crystal; space group; system; method; remark; result
H2HgSnO4; #26; -; r²SCAN; -; mean electron mass 0.25 m_e
PbFe2O4; #9; +2.25% shear, axes [010] and [001]; GGA-PBE; -; "mean distance to the nearest neighbour 1.924 Å; shortest distance from O to its first shell of neighbours 1.841 Å; longest distance from O to its first shell of neighbours 1.883 Å"
CrOBr; -; nanosheet; LDA; -; calculated band gap 0.32 eV
HfVO4; #14; -; LAK; doubtful: it includes the strain energy of another functional's geometry; energy of formation -3.27 eV/atom
AgCu11Al4; #115; pressure: 3 GPa; GGA-PBE; -; calculated band gap 0.00 eV
rock-salt HfN; Fm-3m; at 6 GPa; GGA-PBEsol; without LO-TO splitting; top optical phonon 530 cm-1
Re2Si; I4/mmm; -; GGA-PBEsol; without LO-TO splitting; top optical phonon 345 cm-1
AgTe2Se; #139; -; r²SCAN; -; volume 25.9 Å³/atom